Computed values

At the rev-vdW-DF2 level, the reaction Mo((CH3)3CN)2(N(CH3)2)* → Mo((CH3)3CN)2* + N(CH3)2* on Mo(110) (remark: this method puts whole depositions too far uphill; a ligand is bound by another atom than usual) shows a reaction energy for separately adsorbed reactants and products of -0.83 eV. At the optB88-vdW//rev-vdW-DF2 level, the reaction Al(CH3CH(CH2)CH3)2(dmap)* → Al(CH3CH(CH2)CH3)2* + dmap* on Al-terminated θ-CuAl2(001) (dmap: 1-dimethylamino-2-propoxide) (remark: this method puts whole depositions too far uphill) shows a reaction energy for separately adsorbed reactants and products of 0.09 eV. According to optB88-vdW//r²SCAN+rVV10, the reaction Hthd → thd* + H* (by O-H scission; Hthd = 2,2,6,6-tetramethyl-3,5-heptanedione (enol)) on a-Al2O3 with an OH site density of 7.2 sites/nm² (A = 2.22 nm² per cell) (remark: not checked against measurements; one patch of a glass that a learned potential made; the slab has a lower form) has an E(adsorbed products) − E(separated reactants) of -0.74 eV. At the RPBE//rev-vdW-DF2 level, isomerization of the cyclic adsorbate cyclo[C(CH3)(O)CHCHCHCH]* to ring-opened CH3C(O)CHCHCHCH* on Rh(111) (remark: not checked against measurements) shows a reaction energy for separately adsorbed reactants and products of -0.23 eV. At the rev-vdW-DF2 level, W(OH)F4* + H* → WF4* + H2O* on Si-terminated tetragonal WSi2(112) (remark: this method puts whole depositions too far uphill) shows a reaction energy for separately adsorbed reactants and products of 1.32 eV. According to RPBE//rev-vdW-DF2, the reaction RuF4* → RuF3* + F* on Al-terminated RuAl(100) precovered with 5.6 CH3 per nm² (in-plane cell area 1.07 nm²) (remark: this method puts whole depositions too far uphill; the layer rearranges into a higher form than its reference, and a lower one may exist) has a reaction energy for separately adsorbed reactants and products of -1.45 eV. According to rev-vdW-DF2, the reaction between adsorbed Al(CH3CH(CH2)CH3)3Cl and adsorbed Rh(CO)2 that produces adsorbed Al(CH3CH(CH2)CH3)2Cl and adsorbed Rh(CH3CH(CH2)CH3)(CO)2 on RhAl(110) terminated by aluminum and rhodium (remark: this method puts whole depositions too far uphill; an adsorbate has partly split) has a reaction energy for separately adsorbed reactants and products of -0.75 eV. At the rev-vdW-DF2//r²SCAN+rVV10 level, the reaction O-H* + Mo(C6H6)2 → O-Mo(C6H6)(C6H6·H)* on a-Ta2O5 with an OH site density of 4.7 sites/nm² (A = 1.27 nm² per cell) (remark: not checked against measurements; a structure isn't fully relaxed; one patch of a glass that a learned potential made; the slab has a lower form) shows an E(adsorbed products) − E(separated reactants) of -1.03 eV.